Computed values

Formula	System	Theory	Remark	²⁷Al quadrupolar coupling constant [MHz]	Spin-up minus spin-down electron count in the atom's Voronoi cell [electrons]
2H-AlN	Zn–Ca complex (Zn_Al–Ca_Al), charge +1, spin 3/2, about Cs symmetry, nucleus: Al with 4 N at 1.85 to 1.95 Å, 1.95 Å from the atom with the most spin, mean of 2 alike	DD-PBE0 on HSE06 geometries	a state with opposed spins is lower; the ground state is unsure	10.7	-0.001